Computed values

- FeCo2Ge2 (space group No. 51), zinc-for-cobalt substitution (Zn_{Co}) (11-fold site), 1/12 substitution: r2SCAN density of states within about 0.4 eV of the Fermi energy 0.571 states/eV per atom, spin polarization P close to the Fermi level -28.69 %, cell spin magnetic moment 20.6 μB, largest local magnetic moment (spin contribution) 2.842 μB
- KSrNb2O6 (space group No. 65), selenium-for-oxygen substitution (Se_{O}) (site 2 of 2), 1/18 substitution: HSE06 ΔE_sub 5.5 eV
- VHfNbC3 (space group P3m1), neutral Hf vacancy, 24-atom cell, from the pure elements: HSE06 (remark: doubtful: it includes the strain energy of another functional's geometry) formation energy 7.1 eV
- NaAg3S2 (space group No. 227): LDA (remark: doubtful: it includes the strain energy of another functional's geometry) formation energy -0.4 eV per atom
- ZrTiPd (space group P4/nmm), Sc substituting for Zr, 1 in 8: r2SCAN density of states within about 0.4 eV of the Fermi energy 0.787 states/eV per atom
- ZrWMo2S8 (space group No. 156): OFR2 density of states within about 0.4 eV of the Fermi energy 0.143 states/eV per atom
- NaBaSrO6At (space group No. 216): PBEsol birefringence (ne − no) 0.000
- WSTe (space group No. 160), free-standing 2D crystal, layer number N = 1: r²SCAN+rVV10+SOC cleaving energy 0.4 J m⁻²
- Rh3CoNi3Al7 (space group No. 1), neutral missing nickel atom (v_{Ni}) (next to 8 Al, 2 Co and 4 Rh), calculated in a cell of 28 atoms: r2SCAN density of states within about 0.4 eV of the Fermi energy 0.432 states/eV per atom
- ZrTi2Sn2S10 (space group No. 156), phosphorus-for-sulfur substitution (P_{S}) (site 6 of 10), 1/30 substitution: r²SCAN+rVV10 ΔE_sub 2.5 eV
- Si4C (space group No. 141), germanium-for-silicon substitution (Ge_{Si}) (next to 2 C), 1/40 substitution: PBEsol ΔE_sub 0.4 eV
- Y4PtAl3 (space group No. 25), neutral antisite aluminum on the platinum sublattice (Al_{Pt}), 32-atom supercell, referenced to the pure elements: PBEsol formation energy 1.7 eV
- Au7Ag2 (space group No. 162), (10-10) face, 8.6 Å thick layer: r²SCAN+D4+SOC WF 4.7 eV
- PdGeS2Se (space group C2/m), Te substituting for S (2-fold site), 1 in 12: rVV10 theoretical largest spacing between adjacent energy levels near the Fermi level 0.714 eV, theoretical energy separation between the highest filled and lowest empty states 0.714 eV
- In2GaP2Sb (space group No. 8), (010) face, 4.2 Å thick layer: r²SCAN+SOC (remark: doubtful: it includes the strain energy of another functional's geometry) γ_surf 0.5 J m⁻²
- AlB2-type scandium diboride, vanadium-for-scandium substitution, 1/8 substitution: PBEsol ΔE_sub 0.2 eV
- Mg4Au3As (space group No. 166), silver-for-gold substitution (Ag_{Au}) (14-fold site), 1/12 substitution: AM05 density of states within about 0.4 eV of the Fermi energy 0.281 states/eV per atom
- Zn6Se5Te (space group No. 8): HSE06 theoretical largest spacing between adjacent energy levels near the Fermi level 1.934 eV, theoretical energy separation between the highest filled and lowest empty states 1.934 eV
- MgPtNiAl (space group F-43m), neutral Al-on-Ni antisite, 32-atom cell: HSE06 density of states within about 0.4 eV of the Fermi energy 0.340 states/eV per atom
- Bi2Sb4Se3Te6 (space group No. 156): r²SCAN+D3(BJ) a-axis lattice constant 4.236 Å, lattice constant c 30.27 Å
- Mg4Sn3Ge3O16 (space group No. 156), neutral missing oxygen atom (v_{O}) (next to 3 Ge and 1 Mg), calculated in a cell of 26 atoms: r2SCAN theoretical largest spacing between adjacent energy levels near the Fermi level 2.677 eV, theoretical energy separation between the highest filled and lowest empty states 2.677 eV
- Zr2PdGa (space group No. 123): r²SCAN+SOC theoretical VBM–CBM gap 0.0 eV
- TaPt (space group No. 123): MACE-MPA-0 (machine-learned potential) formation energy -0.7 eV per atom
- Zr4CoPt (space group No. 97), (100) face, 6.5 Å thick layer: EAM (force field) γ_surf 1.7 J m⁻²
- MgIr2Sn2 (space group P-3m1), (0001) surface, 10.8 Å film: TM (remark: doubtful: it includes the strain energy of another functional's geometry) γ_surf 1.1 J m⁻²
- InGa2Al2N5 (space group No. 107), (110) face, 8.6 Å thick layer: LDA E_vac − E_VBM 4.8 eV
- Ba2SeH2 (space group No. 164): GLLB-SC electron effective mass 0.68 m_e
- BaIn2O4 (space group I41/amd), P substituting for O, 1 in 16: mBEEF (remark: doubtful: it includes the strain energy of another functional's geometry) ΔE_sub 5.3 eV
- Na4MgSi2Se6 (space group No. 5), neutral antisite selenium on the sodium sublattice (Se_{Na}) (site 1 of 4), calculated in a cell of 26 atoms: DD-r²SCANH theoretical energy separation between the highest filled and lowest empty states 1.516 eV, cell spin magnetic moment 1 μB, largest local magnetic moment (spin contribution) 0.425 μB
- D019 MoCo3, bismuth-for-cobalt substitution (Bi_{Co}), 1/18 substitution: HSE06 density of states within about 0.4 eV of the Fermi energy 0.459 states/eV per atom, spin polarization P close to the Fermi level 2.42 %, cell spin magnetic moment 32.17 μB, largest local magnetic moment (spin contribution) 1.995 μB
- HfTaC2 (space group No. 129), (001) face, 9.0 Å thick layer: HSE06 WF 3.3 eV
- SiAs, neutral Si vacancy (site 2 of 3) in a sheet, 36-atom cell: PBEsol CBM depth below vacuum 4.8 eV